formula	symmetry	case	functional	remark	result
VNbN2	Cmc21, No. 36	-	r2SCAN+SOC	-	density of states within about 0.2 eV of the Fermi level 0.107 states/eV per atom
Hf2TeSe3	P-3m1	sheet, 1 layer	DFT-PBEsol	doubtful	density of states within about 0.2 eV of the Fermi level 0.110 states/eV per atom
Ti2CN	R-3m, No. 166	(11-20) surface plane, slab thickness = 7.5 Å	DFT (LDA)	-	density of states within about 0.2 eV of the Fermi level 0.368 states/eV per atom
YNiAl	P-62m, No. 189	(10-10) surface plane, slab thickness = 12.1 Å	DFT-PBE	-	density of states within about 0.2 eV of the Fermi level 0.848 states/eV per atom
ZrWC2	P-6m2, No. 187	-	DFT-PBE	-	density of states within about 0.2 eV of the Fermi level 0.637 states/eV per atom; mean Fermi velocity 3.067 10⁵ m/s
ordered PtGe0.5Si0.5	Pmc21, No. 26	-	AM05	-	density of states within about 0.2 eV of the Fermi level 0.246 states/eV per atom
PdNiGe	P4/nmm, No. 129	(001) surface plane, slab thickness = 12.6 Å	DFT-PBEsol	-	density of states within about 0.2 eV of the Fermi level 0.197 states/eV per atom
MgCuClBr3	Cm	sheet, 2 layers	DFT (LDA)	-	density of states within about 0.2 eV of the Fermi level 0.784 states/eV per atom; largest spin moment on one atom 0.001 μB
zirconium (Zr)	-	(11-20) thin film, about 8 Å thick, with hafnium in place of the outermost zirconium	DFT (r2SCAN)	-	density of states within about 0.2 eV of the Fermi level 0.973 states/eV per atom
CoFe	Cmmm, No. 65	(010) surface plane, slab thickness = 4.0 Å	RPBE	-	density of states within about 0.2 eV of the Fermi level 0.749 states/eV per atom; spin polarisation near the Fermi level -65.58 %; largest spin moment on one atom 2.945 μB
ordered Hf0.5Zr0.5SeTe	Cm, No. 8	-	PBE+D3(BJ)	-	density of states within about 0.2 eV of the Fermi level 0.211 states/eV per atom
MnFe5	P2/m, No. 10	-	DFT (LDA)	-	density of states within about 0.2 eV of the Fermi level 1.191 states/eV per atom; spin polarisation near the Fermi level 37.61 %; largest spin moment on one atom 2.061 μB